DFT-LDA gives MnCoPdNi (Pmmm) a net spin moment of 1.4 μB/atom.
PBE+U predicts that K2CrTa5O15 (Cmmm) has a net spin moment of 0.1 μB/atom.
DFT (PBEsol) predicts that CeLi2P2 (P4/nmm) (in the CeRh2P2 lattice) has a net spin moment of 0.2 μB/atom.
DFT (PBEsol) predicts that Fe4CdB4Pb (Cmmm) has a net spin moment of 0.4 μB/atom.
DFT-LDA predicts that Ti2CoCu (P4/mmm) (remark: doubtful) has a net spin moment of 0.0 μB/atom.
DFT (PBE) predicts that BaMoP2O8 (C2/m) (+1.6% biaxial strain in the (001) plane) has a net spin moment of 0.2 μB/atom.
PBE+U predicts that Rb2Fe2Ge2O7 (Cm) has a net spin moment of 0.6 μB/atom.
DFT (PBE) predicts that CrMnP2 (P-3m1) has a net spin moment of 0.3 μB/atom.
HSEsol gives GdScO3 (P3m1) a net spin moment of 1.4 μB/atom.
revPBE gives La2MoN2O2 (P-6m2) (under an applied pressure of 5 GPa) (remark: doubtful) a net spin moment of 0.2 μB/atom.
SCAN gives CrO (P42/mmc) a net spin moment of 0.0 μB/atom.
DFT (PBEsol) predicts that Li2MnFeO4 (P2) has a net spin moment of 0.0 μB/atom.
PBE+U gives EuIrGe (Pnma) a net spin moment of 2.4 μB/atom.
DFT (PBEsol) gives Ni2MnHg (Fm-3m) (in the Ni2MnIn lattice) a net spin moment of 1.1 μB/atom.
HSE06 hybrid DFT predicts that CuF (I4/mmm) has a net spin moment of 0.0 μB/atom.
DFT-LDA gives AuFeC2O6 (R-3) (remark: not the ground state; doubtful) a net spin moment of 0.5 μB/atom.
SCAN predicts that CoFe (Cmmm) (-1% [001] uniaxial strain) has a net spin moment of 2.3 μB/atom. Experiment gives unstrained CoFe (CsCl type (B2), Pm-3m) a saturation moment per atom of 2.35 μB (atomically ordered).
DFT (PBE) gives Hf2Nb2CrN5 (I4/mmm) (under biaxial strain of -2.4% in the (001) plane) a net spin moment of 0.2 μB/atom.
DFT (PBEsol) predicts that Fe2GeSi (P-6m2) ((0001) plane strained biaxially by +3%, remaining dimensions unchanged) has a net spin moment of 0.6 μB/atom. Experiment gives unstrained FeSi0.5Ge0.5 (alloy, cubic FeSi type, P213) a saturation moment per atom of 0.1 μB (polycrystal, 5 K, spontaneous moment, SQUID magnetometry).
DFT (PBEsol) gives VNbO4 (Cmmm) (+1.6% biaxial strain in the (001) plane) a net spin moment of 0.3 μB/atom.
SCAN gives BiRuSc2O6 (R3) (under an applied pressure of 5 GPa) a net spin moment of 0.1 μB/atom.
r2SCAN meta-GGA gives KNa4CrO4 (Pmn21) a net spin moment of 0.3 μB/atom.
SCAN predicts that ZnCo2Ge (Fm-3m) (on the lattice of FeCo2Ge) has a net spin moment of 0.3 μB/atom.
DFT-LDA predicts that LiFeNbO4 (Imma) (-1.2% [100] uniaxial strain) has a net spin moment of 0.6 μB/atom.